DFT results

Fe5Co4Si3 (Imm2, No. 44) by optPBE-vdW -> net spin moment 1.29 μB per atom
KFeO3 (Pm-3m, No. 221), uud spin arrangement by mBEEF -> net spin moment 0.40 μB per atom
TaCr4Al3 (P4/mmm, No. 123) by rSCAN -> net spin moment 1.19 μB per atom
Ni5Co2Pt4 (Cm, No. 8) by DFT-PBEsol -> net spin moment 0.76 μB per atom
Heusler TiCo2Al (Fm-3m), +3% uniaxial strain along [001] by WC -> net spin moment 0.24 μB per atom [experiment: unstrained TiCo2Al (L2_1, Fm-3m): saturation moment per atom = 0.175 μB]
Tm2O2Se (P-3m1) by DFT-PBEsol -> net spin moment 0.76 μB per atom
Ti2Mn2Ir2GaAl (P-4m2), on the lattice of Ti2Mn2Co2GaAl by DFT-PBEsol -> net spin moment 0.22 μB per atom
MnPt4Cu3 (Pmmm, No. 47) by DFT-r2SCAN -> net spin moment 0.56 μB per atom
Co4Cu5Ni (P2/m, No. 10), uniaxially strained by +1.6% along [100] by DFT-PBEsol -> net spin moment 0.70 μB per atom
LaNiO2 (P4/mmm), at 15 GPa by LAK -> net spin moment 0.24 μB per atom
full-Heusler VCo2Sn by DFT-PBEsol -> net spin moment 0.74 μB per atom [experiment: saturation moment per atom = 0.3 μB (L2_1)]
Ba2UMnS6 (Fm-3m, No. 225), uniaxially strained by +1.5% along [110] by PBEsol+U -> net spin moment 0.50 μB per atom
Ag2FeCuP2O8 (P-4, No. 81), +3% strain along the [001] axis, no transverse cell relaxation by r2SCAN+rVV10 -> net spin moment 0.36 μB per atom
CsMnOSe (P4/nmm, No. 129), with the lattice vectors of TlMnOSe by DFT-r2SCAN -> net spin moment 1.00 μB per atom
Cr3Co (Pm-3n, No. 223) by LDA (VWN) -> net spin moment 0.24 μB per atom
Ni9InSn2 (P4/mmm, No. 123) by DFT (LDA) -> net spin moment 0.00 μB per atom
GdRuGe2 (P21/m, No. 11) by DFT-r2SCAN -> net spin moment 1.78 μB per atom
UAu2 (Cmmm, No. 65), +3% (001) biaxial strain by DFT (LDA) -> net spin moment 0.00 μB per atom
Hf2TiIrO8 (C2/m, No. 12), -4.5% (001) biaxial strain by DFT-PBEsol -> net spin moment 0.08 μB per atom
Mn3FeGe2F12 (C2) by rev-vdW-DF2+U -> net spin moment 1.06 μB per atom
BiVCl6 (R-3), -2% uniaxial strain along [0001] by DFT-r2SCAN -> net spin moment 0.25 μB per atom
FeB-type MnB, (010) in-plane biaxial strain of +1.5%, no out-of-plane cell relaxation by r2SCAN-L -> net spin moment 1.01 μB per atom [experiment: unstrained MnB (Pnma): saturation moment per atom = 0.96 μB (extrapolated to 0 K)]
LaIrNbO6 (P-31c, No. 163) by DFT-r2SCAN -> net spin moment 0.11 μB per atom
Co3Cu (P-6m2, No. 187), +0.8% (0001) biaxial strain by DFT (LDA) -> net spin moment 1.13 μB per atom